Computed values

Q: What does r2SCAN+rVV10 give for KGaThBr6 (space group P-31c)?
A: The ΔEf is -1.63 eV atom⁻¹.